First-principles data

Compound; Space group; Functional; Result
Y2Zn5Si; Cmcm; r²SCAN; DOS(EF) 0.37 per eV per atom
W3Rh3Pt2; Pmmm; r²SCAN; worst-axis resistivity scaling figure of merit ρ0 × λ 18.7 ×10⁻¹⁶ Ω m²